Formula & Case & Method & Remark & Result \\
\hline
low-cristobalite SiO$_2$(101) carrying 4.9 single (Q³) SiOH groups per 100 Å² & reaction La-O-H* + GaMe3 → La-O-GaMe2* + CH4 (next cycle's ligand exchange; following O-H* + LaCp3 → O-La(C5H5)2* + CpH and then O-La(C5H5)2* + H2O → O-La(C5H5)(OH)* + CpH and then O-La(C5H5)(OH)* + H2O → O-La(OH)2* + CpH; the grafted La is bonded to two O and two OH of the surface), A$_{cell}$ = 1.63 nm² & transition-state theory on rev-vdW-DF2//r2SCAN+rVV10 & r2SCAN+rVV10 missed its lab check on barriers; the starting surface has a lower form & log10 of the rate of crossing the barrier in s⁻¹ (from the gas at 1 Torr, per free site, 200 °C) -1.0; log10 of the rate of crossing the barrier in s⁻¹ (from the gas at 1 Torr, per free site, 300 °C) -0.7; log10 of the rate of crossing the barrier in s⁻¹ (from the gas at 1 Torr, per free site, 400 °C) -0.6; log10 of the rate constant of crossing the barrier in s⁻¹ (from the adsorbed state, 100 °C) -3.0; log10 of the rate constant of crossing the barrier in s⁻¹ (from the adsorbed state, 200 °C) 0.3; log10 of the rate constant of crossing the barrier in s⁻¹ (from the adsorbed state, 300 °C) 2.5 \\
slab of Ge(110) whose top-layer atoms are each capped with one H & etch step F2(g) → F (on a further Ge) + F (on a further H), with the surface's Ge-Ge and Ge-H parted, which frees HF, with the surface's Ge-Ge formed (the first reaction of F2 near the Ge-Ge back bond of (*Ge)(*GeH)GeF2; once the site has reacted with 1 HF), A$_{cell}$ = 1.36 nm² & transition-state theory on r2SCAN+rVV10 & this method missed its lab check on barriers; another bond may react more easily; the saddle may be that of another motion & log10 of the rate of crossing the barrier in s⁻¹ (from the gas at 1 Torr, per free site, 250 °C) 4.8; log10 of the rate of crossing the barrier in s⁻¹ (from the gas at 1 Torr, per free site, 600 °C) 4.7 \\
slab of Si(110) whose top-layer atoms are each capped with one F & etch step (*Si)(*SiF)SiF2 + H2O(g) → (*Si)SiF2(OH) + *SiHF (H2O breaking the Si-Si chain bond; once the site has reacted with 1 F2), A$_{cell}$ = 1.25 nm² & transition-state theory on HSE06-D3(BJ)//r2SCAN+rVV10 & r2SCAN+rVV10 missed its lab check on barriers & log10 of the rate of crossing the barrier in s⁻¹ (from the gas at 1 Torr, per free site, 25 °C) -18.6; log10 of the rate of crossing the barrier in s⁻¹ (from the gas at 1 Torr, per free site, 250 °C) -9.8; log10 of the rate of crossing the barrier in s⁻¹ (from the gas at 1 Torr, per free site, 600 °C) -5.1; log10 of the rate constant of crossing the barrier in s⁻¹ (from the adsorbed state, 25 °C) -14.4; log10 of the rate constant of crossing the barrier in s⁻¹ (from the adsorbed state, 250 °C) -3.3; log10 of the rate constant of crossing the barrier in s⁻¹ (from the adsorbed state, 600 °C) 2.7 \\